Computed values

r2SCAN run on YIrZn [Pnma, #62], (210) slab finished: electron work function = 3.68 eV
r2SCAN run on Sc4Co7Ge [P-3m1, #164], (10-10) slab finished: electron work function = 3.42 eV
r2SCAN run on ThNiCu2 [R-3m], (01-12) surface, no spin finished: electron work function = 3.49 eV
r2SCAN run on TiNb2Co2NiSi3 [Pnma], (011) surface, no spin finished: electron work function = 4.42 eV
r2SCAN run on YB2C [Pbam], (121) surface finished: electron work function = 3.07 eV
r2SCAN run on LiPt5Cu3 [P-3m1, #164], (0001) slab finished: electron work function = 5.67 eV
r2SCAN run on C11b NbSi2 [I4/mmm], (110) surface finished: electron work function = 3.89 eV [experiment: NbSi2 (P6222): work function 4.18 eV (298 K)]
r2SCAN run on Y3Pd2 [P4/mbm], (221) surface finished: electron work function = 3.18 eV